{"compound": "Mg2Si", "space_group": "Pnma", "system": "As dopant on a Si site (As_Si), sublattice concentration 1/16", "method": "DFT (PBEsol)", "energy of substitution [eV]": -1.2}
{"compound": "ordered Ga0.75Al0.25P0.5Sb0.5", "space_group": "Cmm2", "system": "Sn dopant on a Ga site (Sn_Ga) (site 2 of 2), sublattice concentration 1/12", "method": "DFT (PBEsol)", "energy of substitution [eV]": 1.1}
{"compound": "Nb2WAlC2", "space_group": "P3m1", "system": "Cr dopant on a W site (Cr_W) (3-fold site), sublattice concentration 1/8", "method": "HSE06 hybrid DFT", "remark": "doubtful: the cells may differ in a second way, such as a distortion that only some of them made, so their differences needn't come from the stated change", "energy of substitution [eV]": 1.0}
{"compound": "wolframite-type ScNbO4", "space_group": "P2/c", "system": "La substituting for Sc, 1 in 4", "method": "r2SCAN meta-GGA", "remark": "doubtful", "energy of substitution [eV]": 0.6}
{"compound": "Hf3Rh2CuGaAl2", "space_group": "Cm", "system": "Sn dopant on an Al site (Sn_Al), sublattice concentration 1/6", "method": "GAM", "remark": "doubtful: it includes the strain energy of another functional's geometry", "energy of substitution [eV]": 0.2}
{"compound": "Y2PtCu4Ga3", "space_group": "P-4m2", "system": "Zr substituting for Y, 1 in 8", "method": "DFT (PBEsol)", "energy of substitution [eV]": 0.8}
{"compound": "Pd7CuAs2", "space_group": "I4/mmm", "system": "Si dopant on an As site (Si_As), sublattice concentration 1/6", "method": "DFT (PBEsol)", "remark": "doubtful: it relaxed to a cell whose proportions differ from the given one's by over 8%", "energy of substitution [eV]": -1.0}
{"compound": "CuInSiTe4", "space_group": "I-4", "system": "Cd substituting for In, 1 in 5", "method": "DFT (PBEsol)", "energy of substitution [eV]": 0.3}
{"compound": "Cu2ZnGaTe4", "space_group": "I-42m", "system": "In dopant on a Zn site (In_Zn), sublattice concentration 1/4", "method": "DFT (PBEsol)", "energy of substitution [eV]": -0.1}
{"compound": "Au3Cu", "space_group": "Pmmn", "system": "Ni dopant on an Au site (Ni_Au) (site 2 of 2), sublattice concentration 1/24", "method": "DFT (PBEsol)", "energy of substitution [eV]": 0.3}
{"compound": "K2TiSnO6", "space_group": "P4mm", "system": "Pb dopant on a Sn site (Pb_Sn), sublattice concentration 1/4", "method": "HSE06 hybrid DFT", "energy of substitution [eV]": 2.6}
{"compound": "Y6ZnTe3S2", "space_group": "C2/m", "system": "Se dopant on a S site (Se_S), sublattice concentration 1/6", "method": "MACE-MPA-0 (machine-learned potential)", "energy of substitution [eV]": 0.4}
{"compound": "BaAu3Ge", "space_group": "C2/m", "system": "Al dopant on a Ge site (Al_Ge), sublattice concentration 1/6", "method": "SG4", "remark": "doubtful: it includes the strain energy of another functional's geometry", "energy of substitution [eV]": -0.2}
{"compound": "Ni5GeSi", "space_group": "P4/mmm", "system": "Zn dopant on a Ge site (Zn_Ge), sublattice concentration 1/4", "method": "DFT (PBEsol)", "energy of substitution [eV]": 1.0}
{"compound": "Ca2Al2O5", "space_group": "Fmmm", "system": "In dopant on an Al site (In_Al) (4-fold site), sublattice concentration 1/8", "method": "HSE06 hybrid DFT", "remark": "doubtful: it includes the strain energy of another functional's geometry", "energy of substitution [eV]": 4.7}
{"compound": "Sc2Ni12P7", "space_group": "P-6", "system": "Ta dopant on a Sc site (Ta_Sc) (15-fold site), sublattice concentration 1/4", "method": "HSE06 hybrid DFT", "energy of substitution [eV]": 1.8}